Computed values

YSc2Ga3N6 in P-3m1 / r2SCAN+rVV10 / volume 10.8 Å³/atom
NiAg7 in Fm-3m / SevenNet-l3i5 (machine-learned potential) / shear modulus (Hill average) 31.68 GPa / Young's modulus (Hill average) 86.90 GPa / elastic constant C11 135.9 GPa / elastic constant C12 101.1 GPa / elastic constant C44 47.29 GPa / Poisson's ratio (Hill average) 0.371
CdZn3Te2Se2 in Amm2 / vdW-DF3-opt1 / energy of formation -0.48 eV/atom
BeCd2ZnS4 in R3m / MGGAC / hole mass (harmonic mean over directions) 0.589 m_e